WMo2S5Te (space group Cm, No. 8) by HSE06+D3(BJ) => V/N 17.9 Å3/atom